Computed values

formula; space group; case; experiment; method; remark; result
SrMnO3 (strontium manganese trioxide); R-3c; ferromagnetic (0001) sheets with alternating magnetization; SrMnO3 (cubic, Pm-3m): ordered moment = 2.6 μB (for Mn, 77 K); r2SCAN+SOC; -; "largest atomic spin magnetic moment 2.650 Bohr magnetons; maximum absolute m_orb over all atomic sites 0.018 Bohr magnetons"
ReMoP2; P6_3/mmc; -; -; PET-OMat-S (machine-learned potential); -; "second-order elastic constant C44 192.9 GPa; νH 0.283; speed of sound (longitudinal, polycrystalline) 6.230 km/s; vt (polycrystal) 3.429 km/s; Debye temperature (elastic) 467.7 K"
GeTiSe3; R-3; at p = 1.5 GPa; -; r2SCAN+D3(BJ); -; volume 21.8 A^3/atom
CdPb4S5; I4/mmm; uniaxial strain ε = +1% along [100]; -; PBEsol; -; "harmonic mean of the directional hole effective masses 0.204 m₀; strain energy 0.440 meV per atom; stress along the uniaxial loading direction (positive for tension) 0.620 GPa"
ZrTiSnS6; R3; +2% biaxial strain in the (0001) plane; -; LDA; -; volume 20.7 A^3/atom
Al2GaPAs2; Imm2; -; -; r2SCAN+D4; -; harmonic mean of the directional hole effective masses 0.260 m₀
CrNb2CN2; I4/mmm; -; -; r2SCAN; -; volume 10.5 A^3/atom
Zn5HgSe3Te3; P3m1; -; -; HLE16; -; "energy at which optical absorption first reaches 10 per micrometre 2.971 eV; reflectance at 589 nm 21.53 %; real part of the complex refractive index at 589 nm 2.712; extinction coefficient at 589 nm 0.209; real part of the complex refractive index at 193 nm 2.305; extinction coefficient at 193 nm 1.494"
CdPb4S4Se; R3m; uniaxial strain ε = +1.5% along [11-20]; -; r2SCAN; -; "harmonic mean of the directional hole effective masses 0.252 m₀; strain energy 0.960 meV per atom; stress along the uniaxial loading direction (positive for tension) 0.829 GPa"
SrMgSSe; R3m; -; -; MACE-MPA-0 (machine-learned potential); -; "Voigt–Reuss–Hill shear modulus 28.28 GPa; Hill Young's modulus EH 71.98 GPa; second-order elastic constant C11 87.44 GPa; second-order elastic constant C12 39.93 GPa; second-order elastic constant C13 31.11 GPa; second-order elastic constant C33 95.56 GPa"
K2RuCl6; P-3m1; -; -; SevenNet-l3i5 (machine-learned potential); doubtful: it relaxed to a cell whose proportions differ from the given one's by over 8%; volume 29.8 A^3/atom
CaInF6; Fm-3m; -; -; SCAN+rVV10; -; density of electronic states g(E) within roughly 0.2 eV on either side of the Fermi level 1.756 states/eV per atom
Mn2Pt3; I4/mmm; -; -; PBEsol; not the ground state; net spin moment 1.65 μB per atom
ScTaS4; P2/m; +0.8% biaxial strain in the (100) plane; -; LDA; -; volume 19.5 A^3/atom
CdZn3S3Se; Pmm2; -; -; LDA; -; CBM effective mass 0.13 m₀
NbW; Amm2; -; -; r2SCAN; -; volume 16.8 A^3/atom